First-principles data

Calculations on ZrCo3Ga2 in P-3m1 with DFT-r2SCAN yield an average Zr Bader charge of 1.44 e, an average Co Bader charge of -0.52 e and an average Ga Bader charge of 0.06 e.

With DFT-r2SCAN, we obtain for MgTiAu4 in P4/mmm a logarithmic derivative of the magnetic moment with respect to volume of 4.28 and a B of 129 GPa.

Calculations on Ba8SnGe2 in C2/m with DFT-r2SCAN yield a Ba 5p orbital occupancy per atom of 6.0, an occupied Ba 5p band center relative to the Fermi level of -14.68 eV, a Sn 5s orbital occupancy per atom of 1.8, an occupied Sn 5s band center relative to the Fermi level of -6.80 eV, a Sn 5p orbital occupancy per atom of 4.2 and an occupied Sn 5p band center relative to the Fermi level of -1.42 eV.

Calculations on Tl3Tm3US8 in R-3m with DFT-HSE06 (remark: 4f levels left out) yield a theoretical Eg of 2.08 eV.

With DFT-r2SCAN, we obtain for Co7Ni9 in Pm-3m (remark: elastically unstable) a calculated density of 8.92 g/cm3.

Calculations on InIrS in Pmn2_1 with r2SCAN + spin-orbit coupling yield a spin splitting of the valence band of 30 meV, a linear-in-k valence-band spin-splitting parameter of 0.13 eV Å, a spin-orbit-induced spin splitting in the conduction band of 23 meV and a conduction-band spin-splitting coefficient α of 0.39 eV Å.

Calculations on Mg3PtIn3Ge2 in P-62m with DFT-r2SCAN yield a bare conduction-electron plasma energy Ep of 4.01 eV, a smallest principal Drude plasma energy ħω_p of 3.25 eV, a first (lowest) plasmon energy of 13.73 eV, a fraction of incident sunlight absorbed by an opaque specimen of 39 %, a visible light transmittance of a 10 nm film of 13 % and a spectral extent of optical hyperbolicity of 0.18 eV.

Calculations on the 119Sn Mössbauer spectrum of LiSn2SbTe4 in P2/m with r2SCAN+rVV10 yield a mean isomer shift δ with respect to CaSnO3 or SnO2 of 3.41 mm/s.

With DFT-r2SCAN, we obtain for LiLa2IrO6 in P2_1/c a net spin moment of 0.00 μ_B/atom.

Calculations on NiRh2ZnC in P4/mmm with DFT-r2SCAN yield a density of electronic states at εF of 0.13 per eV per atom.

With DFT-HSE06, we obtain for LaCe(AsO4)2 in I-4m2 a theoretical Eg of 3.65 eV.

Calculations on TiGeO4 in Cmmm with DFT-HSE06 yield a theoretical Eg of 2.90 eV.

With DFT-r2SCAN, we obtain for Sr8La in I4/mmm a local magnetic moment on La of 0.83 μB.

Calculations on MnTi5Te10 in P-1 with r2SCAN+rVV10 (remark: metallic, and in good metals electrons carry most of the heat) yield a ratio of bulk to shear moduli (K/G) of 1.42, a longitudinal speed of sound of 3.44 km s⁻¹, a shear-wave speed cs of 2.07 km s⁻¹, a vm of 2.29 km s⁻¹, a TD of 229 K and an amorphous limit of the lattice thermal conductivity of 0.48 W m⁻¹ K⁻¹.

Calculations on antimony(V) fluoride in I4/m with r2SCAN+rVV10 yield a stiffness coefficient c16 of 1.7 GPa.

Calculations on C15H11F3N2O2Pd in Cc with r2SCAN + spin-orbit coupling yield a spin splitting of the valence band of 32 meV, a linear-in-k valence-band spin-splitting parameter of 0.39 eV Å and a spin-orbit-induced spin splitting in the conduction band of 0.00 meV.

Calculations on Ti5MoIr4 in P4/mmm with DFT-r2SCAN yield an average Ti Bader charge of 1.46 e, an average Mo Bader charge of -0.98 e and an average Ir Bader charge of -1.58 e.

Calculations on TaVSn in I4mm with DFT-r2SCAN yield a mean Bader atomic volume of tantalum of 18.3 Å3, a mean Bader atomic volume of vanadium of 12.7 Å3 and a mean Bader atomic volume of tin of 21.1 Å3.

With DFT-r2SCAN, we obtain for Ba2TiOF6 in Cc a conduction-band effective mass along c of 14 mₑ.

Calculations on Ba2LaGaSe5 in P-1 with r2SCAN+rVV10 yield a mean Bader atomic volume of barium of 27.5 Å3, a mean Bader atomic volume of lanthanum of 22.1 Å3, a mean Bader atomic volume of gallium of 13.8 Å3 and a mean Bader atomic volume of selenium of 36.6 Å3.

Calculations on Nb6WIn in Pm-3 with DFT-r2SCAN yield a Vzz at the Nb nucleus of 12.5 ×10²¹ V/m², a η of the EFG at Nb of 0.93, a magnitude of CQ(Nb) of 96.6 MHz, a max. NQR freq. (Nb) of 14.9 MHz, a Vzz at the W nucleus of 0.00 ×10²¹ V/m² and a Vzz at the In nucleus of 0.00 ×10²¹ V/m².

With r2SCAN+rVV10, we obtain for IrF4 in P21/c a me* of 19.00 mₑ.

Calculations on ordered Y2Ge0.25Si0.75Se in R-3m with DFT-r2SCAN yield a shortest Y–Si bond length of 2.86 Å, a shortest Y–Ge bond length of 2.87 Å and a shortest Y–Se bond length of 2.98 Å.

With r2SCAN+U+rVV10, we obtain for BiCrO4 in P2/c a degree of spin polarization of the current of 100 %.